With harmonic transition-state theory on RPBE//rev-vdW-DF2, we obtain for MoBr* + H* → Mo* + HBr* on Mo(321) (remark: no saddle, and the path may rise further) a log10 k_fwd (s⁻¹ per site, unit coverages) at 200 °C of -15.1, a log10 k_fwd (s⁻¹ per site, unit coverages) at 300 °C of -10.0 and a log10 k_fwd (s⁻¹ per site, unit coverages) at 400 °C of -6.4.
Calculations on a silicon self-interstitial (Si(i)) in beta-Si3N4 (net spin 1 μB at charge +1 and 0 μB at charge 0) with hybrid DFT (HSE06) (remark: the spin is unsure; such values missed their lab check) yield a full width at half maximum of the emission band at 0 K for electron capture at charge +1 of 0.41 eV and an emission bandwidth at 0 K for hole capture by a center of charge 0 of 0.51 eV.
With transition-state theory on optB88-vdW//r2SCAN+rVV10, we obtain for the reaction O-[C3H9Si]* + HfCpCl3 → O-Hf(C5H5)Cl2* + [C3H9Si]Cl (HfCpCl3 = trichloro(cyclopentadienyl)hafnium) at a full inhibitor layer of (dimethylamino)trimethylsilane (bound by SiMe3(NMe2) + H* → SiC3H9* + C2H7N; 2.8 per nm²) on a-SiO2 with a surface OH coverage of 4.1 per nm² (1.45 nm² cell, gas at 10 Pa) (remark: not checked against measurements; one patch of a glass that a learned potential made; the slab has a lower form; with estimated vibrations) a log10 of the net rate per site in s⁻¹ at 150 °C, ignoring competing reactions of -16.5, a log10 of the net rate per site in s⁻¹ at 250 °C, ignoring competing reactions of -13.8 and a log10 of the net rate per site in s⁻¹ at 350 °C, ignoring competing reactions of -12.0.
With transition-state theory on ωB97M-V//r2SCAN+rVV10, we obtain for the reaction O-H* + O-SiH2Cl* → (O)2SiH2* + HCl (later ligand exchange; following O-H* + SiH2Cl2 → O-SiH2Cl* + HCl; the grafted Si is bonded to one O of the surface) on OH/H-terminated Si(100)-(2×1), one of each per dimer, with all OH groups on the same side of the dimer row (1.18 nm² cell) (remark: r2SCAN+rVV10 missed its lab check on barriers) a log10 k (k in s⁻¹) at 100 °C of -3.1, a log10 k (k in s⁻¹) at 200 °C of -0.1, a log10 k (k in s⁻¹) at 300 °C of 1.9 and a log10 k (k in s⁻¹) at 400 °C of 3.2.
With rev-vdW-DF2//r2SCAN+rVV10, we obtain for hexafluoroacetylacetone (enol) adsorbed on fluorinated α-Al2O3(0001), with 15.3 bridging F per nm² (coverage 0.73 per nm², intact) (remark: not checked against measurements) an energy of adsorption, negative when adsorption is favorable of -0.42 eV.
Calculations on an O atom (neighbours Ga at 1.84 Å (which has 4 O), Zn at 1.89 Å (4 O), Zn at 1.89 Å (4 O); 2.3 Å from the defect) at an O vacancy holding one H (charge -1; as H on metal; the missing O was bonded to 1 In, 1 Ga and 2 Zn; nearest metals Ga at 1.7 Å, Zn at 2.0 Å, Zn at 2.4 Å, In at 3.1 Å and Ga at 3.2 Å) in amorphous InGaZnO4 with r2SCAN ΔSCF (remark: not checked against measurements; a learned potential made the glass; it may ionize in a larger cell; metals trap two of the electrons, and in HSE06 such forms are almost never as stable as charge +1; without the cell's charged background, about 0.2 eV higher per unit of positive charge) yield an O 1s binding energy relative to the average for oxygen in the defect-free film of -0.96 eV.
Calculations on the oxidative attack of H2O2 on the Si–Ge bond of the SiH3–GeH3 cluster model of SiGe in water (3 further explicit waters, etchant at 1 mol/L, multistep oxidation) with PBE0-D3(BJ)/SMD//B3LYP-D4 (remark: this method missed its lab check; the change with temperature is unreliable; ωB97M-V's barriers for Ge and SiGe are far above those from measured etch rates) yield a log₁₀(k_TST/s⁻¹) per bond (80 °C, [etchant] = 1 M) of -6.5.
With DFT-PBEsol, we obtain for the band of the wag of NH2 bonded to Al (mixed with the rock of NH2 bonded to Al; motion of the slab's own bonds; the highest in wavenumber of 3 such; one mode per cell) on AlN(0001) surface with 75% of the surface Al sites terminated by NH2 and 25% by NH3 (1.0 nm² cell) (remark: not checked against measurements; the slab has an unscreened polarization field; rough, from few k-points) a total in-plane IR intensity per cell (both components added) of 0.0 km/mol.
With r2SCAN on r2SCAN+rVV10 geometries, we obtain for an F atom (in a molecule with no bond to the surface; bonded to Cl; F-Cl 1.70 Å) of intact adsorbed ClF3 on Ru(0001) slab with an ordered (2×2) overlayer of O adatoms in threefold hcp positions (¼ monolayer) (coverage 0.99 per nm²) (remark: partly dissociated, with a bond stretched by over 18%; at best metastable, as a reacted form is lower; a charge-transfer final state, so the main line may lie higher) a net Bader charge of the core-ionized fluorine atom, core-hole charge included of 0.03 e and a gain in QTAIM electron population of the adsorbate due to the core hole (exaggerates the charge transfer) of 1.00.
With RPBE on rescaled r2SCAN geometries, we obtain for a free-standing 1.9 nm thick (110) film of RuAl (space group Pm-3m) (9 atomic layers, with 7.9 N atoms/nm² adsorbed in an ordered layer on the top face, 300 K, current along [1-10]) (remark: not checked against measurements; for the clean film: functionals differ widely on its moments) a ballistic conductance relative to the clean film along the same crystal direction of 0.769.
With scalar-relativistic PBE0, we obtain for an isolated neutral Co–Co atom pair (lowest electronic state found, relative to the separate atoms) (remark: not checked against measurements) an interaction energy at a separation of 0.6 Å of 588.2 eV, an interaction energy at a separation of 0.7 Å of 322.0 eV, an interaction energy at a separation of 0.8 Å of 185.1 eV, an interaction energy at a separation of 0.9 Å of 108.6 eV, an interaction energy at a separation of 1 Å of 64.41 eV and an interaction energy at a separation of 1.1 Å of 37.85 eV.
Calculations on the niobium–vacancy complex (Nb(Hf)–V(O)) in monoclinic HfO2 (space group P21/c, #14) (on the O site with 3 Hf neighbours at a mean 2.08 Å, net spin 1 μB at charge +2 and 0 μB at charge +1) with hybrid DFT (HSE06) (remark: a lower electronic state was found; such values missed their lab check) yield a full width at half maximum of the emission band at 0 K for electron capture at charge +2 of 0.46 eV.
With DFT (LDA), we obtain for beryllium- and silicon-codoped wurtzite AlN, with 25% and 25% of cation sites occupied, respectively (stress-free, one quasi-random Al24Be12Si12N48 cell, single domain) (remark: not checked against measurements) an e33 of 1.31 C/m², an e31 of -0.45 C/m², an e15 of -0.24 C/m² and a clamped-film piezoelectric coefficient e31,f of -0.79 C/m².
With r2SCAN + a Boltzmann size-effect model, we obtain for Pd2 Si2 Y1 (space group I4/mmm, #139) ((100) top surface, current in that plane and perpendicular to [010], single crystal with fully diffuse surfaces) (remark: not checked against measurements; its bulk resistivity comes from a calculation that missed its lab check) a ρ_film (5 nm, 295 K) of 13.7 μΩ-cm, a ρ_film (10 nm, 295 K) of 11.3 μΩ-cm and a ρ_film (20 nm, 295 K) of 9.93 μΩ-cm.
Calculations on the dissociation of gaseous Ba(OH) into Ba and OH with PBE0-D3(BJ)//ωB97X-D3(BJ) (remark: not checked against measurements) yield an energy required to break the bond at T = 0 K of 4.53 eV.
Calculations on a slab model of the monoclinic Hf0.5Zr0.5O2 (001) surface (P21/c, free-standing, 6 cation layers) (Hf and Zr in alternate planes, with 2 × (O replaced by 2 F) on each face per 27 Å² cell) with r2SCAN+rVV10 (remark: not checked against measurements; the k-mesh can miss a band edge) yield a two-surface average ionization energy (IE) of 9.51 eV, a mean electron affinity of the two faces of 5.09 eV and a calculated bandgap energy (counting any surface states) of 4.4 eV.